{"formula": "AlGa2Ca4", "sg": "R-3m, rhombohedral", "case": "(10-11) slab, 4.4 Å film", "xc": "DFT (PBEsol)", "electronic DOS in a window of about ±0.2 eV centered on the Fermi energy [states/eV per atom]": 1.192}
{"formula": "VNb2TaN4", "sg": "P3m1, trigonal", "case": "(11-20) slab, 5.8 Å film", "xc": "DFT (PBEsol)", "electronic DOS in a window of about ±0.2 eV centered on the Fermi energy [states/eV per atom]": 0.525, "spin polarisation in the vicinity of the Fermi level [%]": -5.02, "maximum atom-resolved spin moment [μB]": 0.553}
{"formula": "Ni2Mo", "sg": "P6/mmm, hexagonal", "case": "(11-20) slab, 10.1 Å film", "xc": "r2SCAN meta-GGA", "electronic DOS in a window of about ±0.2 eV centered on the Fermi energy [states/eV per atom]": 1.109}
{"formula": "Ru2YCP", "sg": "Cmcm, orthorhombic", "xc": "HSE03", "electronic DOS in a window of about ±0.2 eV centered on the Fermi energy [states/eV per atom]": 0.271}
{"formula": "InZnSc", "sg": "P63mc, hexagonal", "case": "(11-20) slab, 8.9 Å film", "xc": "HSE06 hybrid DFT", "electronic DOS in a window of about ±0.2 eV centered on the Fermi energy [states/eV per atom]": 0.440}
{"formula": "SnGaAg2Sr", "sg": "Imm2, orthorhombic", "xc": "BLYP", "electronic DOS in a window of about ±0.2 eV centered on the Fermi energy [states/eV per atom]": 0.479}
{"formula": "InPt5", "case": "thin (010)-oriented layer, about 8 Å thick ({110} on the underlying cubic axes), with Au for the outermost Pt", "xc": "HISS", "electronic DOS in a window of about ±0.2 eV centered on the Fermi energy [states/eV per atom]": 0.433}
{"formula": "LaScAgGa", "sg": "F-43m", "case": "(110) surface, 12.6 Å film", "xc": "DFT (PBEsol)", "electronic DOS in a window of about ±0.2 eV centered on the Fermi energy [states/eV per atom]": 0.949}
{"formula": "Ni6Ge2Si", "sg": "P-62m, hexagonal", "case": "(10-10) slab, 5.6 Å film", "xc": "r2SCAN meta-GGA", "electronic DOS in a window of about ±0.2 eV centered on the Fermi energy [states/eV per atom]": 0.600}
{"formula": "NiRu2", "sg": "Cmcm, orthorhombic", "case": "(001) slab, 10.5 Å film", "xc": "HSE06 hybrid DFT", "electronic DOS in a window of about ±0.2 eV centered on the Fermi energy [states/eV per atom]": 0.768}
{"formula": "ZnW2Ti3", "case": "thin (110)-oriented layer, about 9 Å thick, with Hf for the outermost Ti", "xc": "r2SCAN meta-GGA", "electronic DOS in a window of about ±0.2 eV centered on the Fermi energy [states/eV per atom]": 0.994}
{"formula": "Ga6Hf10C", "sg": "P-31m, trigonal", "case": "(11-20) slab, 7.9 Å film", "xc": "HISS", "electronic DOS in a window of about ±0.2 eV centered on the Fermi energy [states/eV per atom]": 0.538}
{"formula": "Cu8Au2Si", "sg": "C2/m, monoclinic", "case": "(100) slab, 19.0 Å film", "xc": "r2SCAN meta-GGA", "remark": "doubtful", "electronic DOS in a window of about ±0.2 eV centered on the Fermi energy [states/eV per atom]": 0.291}
{"formula": "CuPd2Ca2", "sg": "Fdd2, orthorhombic", "case": "(100) slab, 7.2 Å film", "xc": "r2SCAN meta-GGA", "electronic DOS in a window of about ±0.2 eV centered on the Fermi energy [states/eV per atom]": 0.384}
{"formula": "Mg3Au2Ag2", "sg": "R-3m", "case": "(11-20) surface, 9.2 Å film", "xc": "r²SCAN+SOC", "remark": "doubtful", "electronic DOS in a window of about ±0.2 eV centered on the Fermi energy [states/eV per atom]": 0.288}
{"formula": "TaHf2S3Te3", "sg": "Cm, monoclinic", "case": "freestanding sheet, 2 layers", "xc": "DFT-LDA", "electronic DOS in a window of about ±0.2 eV centered on the Fermi energy [states/eV per atom]": 0.432}
{"formula": "Sc4ZnC2Bi", "sg": "P-6m2, hexagonal", "xc": "r2SCAN meta-GGA", "electronic DOS in a window of about ±0.2 eV centered on the Fermi energy [states/eV per atom]": 0.556}
{"formula": "AlInMg", "sg": "P4/nmm, tetragonal", "case": "(100) slab, 9.3 Å film", "xc": "DFT-LDA", "remark": "doubtful", "electronic DOS in a window of about ±0.2 eV centered on the Fermi energy [states/eV per atom]": 0.416}
{"formula": "InCuTiMg", "sg": "P4mm, tetragonal", "xc": "HSE06 hybrid DFT", "electronic DOS in a window of about ±0.2 eV centered on the Fermi energy [states/eV per atom]": 0.506, "avg. Fermi velocity vF [10⁵ m/s]": 3.836}
{"formula": "AlZnMg3", "sg": "C2/m, monoclinic", "case": "(110) slab, 16.7 Å film", "xc": "r²SCAN-L", "electronic DOS in a window of about ±0.2 eV centered on the Fermi energy [states/eV per atom]": 0.418}
{"formula": "TiMnFePt", "sg": "F-43m", "case": "(110) surface, 6.4 Å film", "xc": "r2SCAN meta-GGA", "remark": "doubtful", "electronic DOS in a window of about ±0.2 eV centered on the Fermi energy [states/eV per atom]": 0.721, "spin polarisation in the vicinity of the Fermi level [%]": -41.09, "maximum atom-resolved spin moment [μB]": 3.850}
{"formula": "NiNb4", "sg": "Fmmm, orthorhombic", "case": "(010) slab, 6.4 Å film", "xc": "DFT (PBEsol)", "electronic DOS in a window of about ±0.2 eV centered on the Fermi energy [states/eV per atom]": 1.174}
{"formula": "AlCu2Pt", "sg": "I-4m2, tetragonal", "case": "(100) slab, 7.5 Å film", "xc": "r2SCAN meta-GGA", "electronic DOS in a window of about ±0.2 eV centered on the Fermi energy [states/eV per atom]": 0.358}
{"formula": "Fe5O8", "case": "thin (110)-oriented layer, about 10 Å thick, with Se for the outermost O", "xc": "r2SCAN meta-GGA", "electronic DOS in a window of about ±0.2 eV centered on the Fermi energy [states/eV per atom]": 0.255, "spin polarisation in the vicinity of the Fermi level [%]": -81.25, "maximum atom-resolved spin moment [μB]": 3.988}
{"formula": "ZnCo2Y2", "sg": "Immm, orthorhombic", "xc": "r2SCAN meta-GGA", "electronic DOS in a window of about ±0.2 eV centered on the Fermi energy [states/eV per atom]": 0.610}
{"formula": "Al2Ga2Co3", "sg": "R-3m, rhombohedral", "case": "(0001) slab, 19.2 Å film", "xc": "SOGGA", "electronic DOS in a window of about ±0.2 eV centered on the Fermi energy [states/eV per atom]": 0.742}
{"formula": "PuTe2", "sg": "P4/nmm", "case": "(100) surface, 10.9 Å film", "xc": "BEEF-vdW", "electronic DOS in a window of about ±0.2 eV centered on the Fermi energy [states/eV per atom]": 1.959, "spin polarisation in the vicinity of the Fermi level [%]": 93.07, "maximum atom-resolved spin moment [μB]": 5.167}
{"formula": "AlPd2Zr3", "sg": "P4/mmm, tetragonal", "xc": "r2SCAN meta-GGA", "electronic DOS in a window of about ±0.2 eV centered on the Fermi energy [states/eV per atom]": 0.806}
{"formula": "Ni2RhFe", "sg": "I4/mmm, tetragonal", "case": "(100) slab, 7.1 Å film", "xc": "DFT (PBEsol)", "electronic DOS in a window of about ±0.2 eV centered on the Fermi energy [states/eV per atom]": 1.082, "spin polarisation in the vicinity of the Fermi level [%]": -25.57, "maximum atom-resolved spin moment [μB]": 3.106}
{"formula": "Ni3Sb", "sg": "Pm-3m, cubic", "case": "(111) slab, 8.5 Å film", "xc": "TM", "electronic DOS in a window of about ±0.2 eV centered on the Fermi energy [states/eV per atom]": 0.765}
{"formula": "Au2La", "case": "thin (110)-oriented layer, about 8 Å thick, with Pt for the outermost Au", "xc": "BLYP", "electronic DOS in a window of about ±0.2 eV centered on the Fermi energy [states/eV per atom]": 0.567}
{"formula": "Cu3CoSc4", "sg": "P4/mmm, tetragonal", "case": "(110) slab, 8.9 Å film", "xc": "DFT (PBEsol)", "remark": "doubtful", "electronic DOS in a window of about ±0.2 eV centered on the Fermi energy [states/eV per atom]": 0.853}